Calculated properties

Formula & Symmetry & System & Method & Remark & Binding energy of the solute–vacancy pair (positive values mean binding) [eV] \\
\hline
rhodium aluminide & Pm3̄m, cubic & scandium diffusing by the vacancy mechanism, occupying the Al lattice site, associated with a missing Al atom & RPBE on r2SCAN geometries & not checked against measurements & 0.03 \\